Calculated properties

monoclinic hafnium oxide (space group P2_1/c, no. 14), Y–vacancy defect pair (YHf–VO), oxygen site having 3 hafnium neighbours, mean distance 2.08 Å, excess of spin-up over spin-down worth 1 μB at charge 0 and 0 μB at charge -1
functional: DD-r²SCAN
remark: the host also self-traps holes; such values missed their lab check
0 K emission peak width (FWHM) for capture of a VBM hole by the -1 charge state: 0.49 eV

4H-SiC (space group P63mc), Al on Si's site next to Si on C's site, on the quasi-cubic site of C and the quasi-cubic site of Si, net spin 0 μB at charge +1 and 1 μB at charge 0
functional: HSE
remark: such values missed their lab check
spectral width of the emission at T = 0 K (e⁻ capture, initial q = +1): 0.37 eV

zinc oxide, vacancy–H defect pair (V_Zn–H_i), net spin moment: 2 μB for charge +1, 1 μB for charge 0
functional: DD-r²SCAN
remark: such values missed their lab check
spectral width of the emission at T = 0 K (e⁻ capture, initial q = +1): 0.43 eV

theta-alumina, Al-site vacancy (VAl), on Al bonded to 4 O at 1.77 Å on average, magnetization 2 μB per cell at charge -1 and 1 μB per cell at charge -2, not the lowest-energy form at charge -2
functional: HISS
remark: such values missed their lab check
spectral width of the emission at T = 0 K (e⁻ capture, initial q = -1): 0.80 eV
0 K emission peak width (FWHM) for capture of a VBM hole by the -2 charge state: 0.80 eV

C (space group Fd-3m), Co on C's site, net spin 2 μB at charge -1 and 3 μB at charge -2
functional: HSE
remark: such values missed their lab check
spectral width of the emission at T = 0 K (e⁻ capture, initial q = -1): 0.27 eV
0 K emission peak width (FWHM) for capture of a VBM hole by the -2 charge state: 0.25 eV

low quartz (silica), C–K defect pair (C_O–K_i), net spin moment: 1 μB for charge 0, 0 μB for charge -1
functional: HSE
remark: such values missed their lab check
spectral width of the emission at T = 0 K (e⁻ capture, initial q = 0): 0.69 eV
0 K emission peak width (FWHM) for capture of a VBM hole by the -1 charge state: 0.69 eV

gallium nitride, Mn–Sn defect pair (MnGa–SnGa), net spin moment: 3 μB for charge +2, 4 μB for charge +1
functional: DD-r²SCAN
remark: the pair isn't bound at some charges; such values missed their lab check
spectral width of the emission at T = 0 K (e⁻ capture, initial q = +2): 0.49 eV

silicon, Au–Sn defect pair (AuSi–SnSi), net spin moment: 1 μB for charge 0, 0 μB for charge -1
functional: HISS
remark: such values missed their lab check
spectral width of the emission at T = 0 K (e⁻ capture, initial q = 0): 0.11 eV
0 K emission peak width (FWHM) for capture of a VBM hole by the -1 charge state: 0.11 eV

rutile germanium dioxide (space group P4_2/mnm, no. 136), N substitutional on O (NO), spin state with total moment 1 μB for defect charge +4 and 0 μB for defect charge +3, metastable form of the defect at charge +3
functional: HSE
remark: it has rearranged away from the named sites; the same atoms are lower as another defect; one charge is never the lowest (negative U); such values missed their lab check
spectral width of the emission at T = 0 K (e⁻ capture, initial q = +4): 0.72 eV

HfZrO4 (space group Pc), Si on Hf's site, net spin 0 μB at charge 0 and 1 μB at charge -1, in a metastable form at charge 0
functional: r²SCAN
remark: the host also self-traps holes; such values missed their lab check
0 K emission peak width (FWHM) for capture of a VBM hole by the -1 charge state: 0.48 eV

wurtzite AlN (space group P63mc), Si on Al's site next to a vacancy of N, net spin 1 μB at charge +1 and 0 μB at charge 0
functional: DD-r²SCAN
remark: such values missed their lab check
spectral width of the emission at T = 0 K (e⁻ capture, initial q = +1): 0.53 eV
0 K emission peak width (FWHM) for capture of a VBM hole by the 0 charge state: 0.55 eV